DFT results

Calculations on holes in ZnHgTe2 (No. 31) with HSE06 with spin–orbit coupling yield an absolute Seebeck coefficient S(T = 900 K) at doping level N = 1e+18 cm⁻³ of 467 μV/K, an absolute Seebeck coefficient S(T = 900 K) at doping level N = 1e+19 cm⁻³ of 390 μV/K, an absolute Seebeck coefficient S(T = 900 K) at doping level N = 1e+20 cm⁻³ of 209 μV/K and an absolute Seebeck coefficient S(T = 900 K) at doping level N = 1e+21 cm⁻³ of 72 μV/K.

With HSE06 with spin–orbit coupling, we obtain for electrons in UH12C8O6 (P-1) (remark: The electrons are so heavy that they may hop rather than move in bands, which the calculation assumes) an absolute Seebeck coefficient S(T = 900 K) at doping level N = 1e+18 cm⁻³ of -811 μV/K, an absolute Seebeck coefficient S(T = 900 K) at doping level N = 1e+19 cm⁻³ of -612 μV/K, an absolute Seebeck coefficient S(T = 900 K) at doping level N = 1e+20 cm⁻³ of -414 μV/K and an absolute Seebeck coefficient S(T = 900 K) at doping level N = 1e+21 cm⁻³ of -211 μV/K.